Ca2MgO3 (Immm), at 4.5 GPa by rigid-ion Morse (force field) → volume 11.9 Å³/atom
BiAsSe3 (R3m), at 2 GPa by sX-LDA → computed smallest direct gap 0.392 eV
B8Ta3Zn (P6/mmm), fixed MgTa3B8 cell by HSE06 → density of states within about 0.4 eV of the Fermi level 0.198 states/eV per atom
BGaP2 (P3m1), +0.8% (10-10) biaxial strain by r2SCAN → volume 16.0 Å³/atom
AlB2N3 (I-4m2), under 12 GPa pressure by G0W0+BSE → binding energy of the lowest direct exciton 0.306 eV, refractive index at 589 nm with excitons 2.119
AuCl6Zr (P-1), -1% (010) biaxial strain by HSE06+D3(BJ) → density of states within about 0.2 eV of the Fermi level 0.516 states/eV per atom, energy relative to the unstrained cell 1.198 meV/atom, mean in-plane stress, positive in tension -0.789 GPa
O2S3Sb2Sr2 (C2/m), +2.4% equibiaxial strain in (001), other strain components zero by r2SCAN+rVV10 → energy relative to the unstrained cell 9.814 meV/atom, mean in-plane stress, positive in tension 2.841 GPa
ordered CdSe0.125Te0.875 (P-4m2) by PBEsol → hole mass (harmonic mean over directions) 0.134 m_e, shear modulus (Hill average) 14.26 GPa, Young's modulus (Hill average) 38.48 GPa, elastic constant C11 65.65 GPa, elastic constant C12 25.36 GPa
Al3GeSr2 (R-3m) by r2SCAN → density 3.970 g/cm³, mean distance to the nearest neighbour 3.028 Å, lattice constant a 5.689 Å, lattice constant c 14.72 Å, mean distance from the Ge site to its 6 nearest neighbours 2.952 Å
As3Hf3NP2Zr3 (Cm) by N12 → formation energy -1.32 eV/atom
CuHfZr4 (P4/mmm) by PBEsol → volume 20.3 Å³/atom
Ir2Mg3RhSi3 (P-62m) by HSE06 → volume 14.5 Å³/atom
CCl4 (I-42m) by HSE06+D3 → lowest optical phonon at the zone centre (negative if imaginary) 33.13 cm⁻¹
NbAu (Cmme) by PBEsol+DMFT → largest lasting moment of a d shell in the paramagnet 0.083 μB, largest instantaneous moment of a d shell 1.736 μB, mass enhancement of the quasiparticles 1.081
ordered Hf0.25Ti0.75N (Pm-3m) by r2SCAN+D3(BJ) → formation energy -1.98 eV/atom
Cu4PbSe6Sn (Cm) by r2SCAN+rVV10 → density of states within about 0.4 eV of the Fermi level 0.378 states/eV per atom